Calculated properties

[DFT-HSE06] HfZrO4 (#7), Ga(Hf) center, polar orthorhombic phase, Hf and Zr in alternate (001) planes, charge +1, spin 1, about C1 symmetry (remark: a lower, rearranged state exists): sum of Ga atomic spin populations = -0.01 electrons, sum of Hf atomic spin populations = -0.03 electrons, sum of O atomic spin populations = 2.07 electrons, sum of Zr atomic spin populations = -0.03 electrons
[DFT-HSE06] alpha-GaN, N(i) center, charge +1, spin 1, about Cs symmetry: sum of Ga atomic spin populations = 0.15 electrons, sum of N atomic spin populations = 1.85 electrons
[DD-PBE0 on HSE06 geometries] InGaZnO4 (#10), Li(Zn) center, Ga and Zn ordered in rows, charge +1, spin 1, about C1 symmetry: sum of Ga atomic spin populations = -0.04 electrons, sum of In atomic spin populations = -0.01 electrons, sum of Li atomic spin populations = -0.01 electrons, sum of O atomic spin populations = 2.04 electrons, sum of Zn atomic spin populations = 0.01 electrons
[DFT-HSE06] monoclinic Ga2O3, N(i) center, charge 0, spin 1/2, about C1 symmetry: sum of Ga atomic spin populations = 0.02 electrons, sum of N atomic spin populations = 0.67 electrons, sum of O atomic spin populations = 0.31 electrons
[r2SCAN on HSE06 geometries] zinc-blende GaP, O(P) center, charge 0, spin 1/2, about C3v symmetry: sum of Ga atomic spin populations = 0.59 electrons, sum of O atomic spin populations = 0.10 electrons, sum of P atomic spin populations = 0.31 electrons
[r2SCAN on HSE06 geometries] bixbyite In2O3 (#206), Ga(In) center, charge +1, spin 1/2, on the In site with 6 O at a mean 2.18 Å, about C1 symmetry: sum of Ga atomic spin populations = -0.01 electrons, sum of In atomic spin populations = -0.03 electrons, sum of O atomic spin populations = 1.03 electrons